{"compound": "In3AlGaN5", "space_group": "No. 8", "method": "PET-OMAD-S (machine-learned potential)", "longitudinal sound speed in the polycrystalline material [km s⁻¹]": 6.164, "transverse sound velocity vt of the polycrystalline aggregate [km s⁻¹]": 3.247, "Debye temperature derived from elastic moduli [K]": 453.8}
{"compound": "CdNiCl4", "space_group": "No. 12", "method": "PBE+U", "magnetic moment per atom [μB per atom]": 0.33}
{"compound": "ZrTiS2", "space_group": "No. 99", "method": "DFT (PBEsol)", "Debye temperature derived from elastic moduli [K]": 433.1}
{"compound": "alpha-quartz SiO2", "system": "(0001) facet, 7.4 Å thick film", "method": "optB88-vdW", "electron affinity χ [eV]": 5.09, "measured": "SiO2 (amorphous): electron affinity = 0.9 eV (298 K)"}
{"compound": "3R-MoSe2", "system": "free-standing 2D crystal, 4 monolayers", "method": "r²SCAN+rVV10", "remark": "doubtful", "ionization energy [eV]": 5.12}
{"compound": "MgY2C2", "space_group": "No. 187", "system": "(11-20) facet, 7.5 Å thick film", "method": "DFT (PBEsol)", "electron affinity χ [eV]": 2.81}
{"compound": "LiAg2Ga", "space_group": "Fm-3m", "method": "DFT (PBEsol)", "mean density of states in a window of roughly ±0.2 eV centred on EF [states/eV per atom]": 0.267, "mean Fermi velocity ⟨vF⟩ [10⁵ m/s]": 12.35}
{"compound": "Ga3PAsSb", "space_group": "No. 156", "system": "(11-20) facet, 4.1 Å thick film", "method": "vdW-DF-cx", "remark": "doubtful: it includes the strain energy of another functional's geometry", "surface formation energy [J/m²]": 0.59}